{"formula": "Ag2HgCdF8", "sg": "F222", "xc": "r2SCAN", "mean electron mass [m_e]": 7.70}
{"formula": "BaAsS3", "sg": "P2_1/c", "xc": "r2SCAN+rVV10", "electron density of states mass [m_e]": 5.5, "effective density of conduction states at 300 K [per cm³]": 3.2e+20, "distance to the next conduction band [eV]": 0.00, "hole mass [m_e]": 2.2, "hole density of states mass [m_e]": 4.3, "effective density of valence states at 300 K [per cm³]": 2.2e+20}
{"formula": "Sc2MnRh3", "sg": "Cmmm", "xc": "r2SCAN", "volume [Å³/atom]": 15.6}
{"formula": "TiPdAg2", "sg": "P4mm", "xc": "r2SCAN", "mean Bader basin volume (Ti) [Å³]": 11.2, "mean Bader basin volume (Pd) [Å³]": 18.6, "mean Bader basin volume (Ag) [Å³]": 18.1}